{"compound": "amorphous HfO₂ with 6.7 OH groups/nm²", "system": "surface Hf atom (bonded to 6 O, and to O of the adsorbate; 3.0 Å below the adsorbate-free surface's top heavy atom) beside intact adsorbed H2O, adsorbate coverage of 0.84 per nm²", "method": "PBEsol ΔSCF on r²SCAN+rVV10 geometries", "remark": "its lab check passed, but had no case like this; one small patch, and a learned potential made the glass; less sure for a transition metal in a compound", "EB(Hf 4f7/2) − EB(substrate Hf 4f7/2) [eV]": 0.34}
{"compound": "α-cristobalite SiO2(101) with 4.9 NH2 per nm²", "system": "Hf atom (in C9H24HfN3; bonded to 3 N, and to 2 N of the surface) of the adsorbed product of the step N-H* + Hf(NEtMe)4 → N-Hf(NEtMe)3* + HNEtMe, coverage 0.61 per nm²", "method": "HSE06 ΔSCF on r²SCAN+rVV10 geometries", "remark": "not checked against measurements; one of several forms of this termination; the surface is metastable, as it has a lower form; the product may have lower forms; less sure for a transition metal in a compound", "chemical shift of the Hf 4f7/2 binding energy relative to hafnium bonded to 4 nitrogen atoms in gaseous tetrakis(ethylmethylamido)hafnium [eV]": -0.51}